Computed values

We ran HSE on a Ge vacancy near the interface of HfO2 on Ge(001) (4.7 Å into the Ge from interface 1, the upper (001) face of Ge against HfO2, at a site bonded to 4 Ge) (remark: one site in one model; not converged with the cell's size; this method missed its lab check; includes rebonding) and found that its ε_vert(0→-1) − E_V(Ge) is 0.13 eV, its E_relax after vertical transition (0 → -1) is 0.03 eV, its ε_vert(-1→0) − E_V(Ge) is -0.15 eV, its E_relax after vertical transition (-1 → 0) is 0.25 eV and its mass-weighted distortion ΔQ (0/-1) is 20.3 amu^½ Å.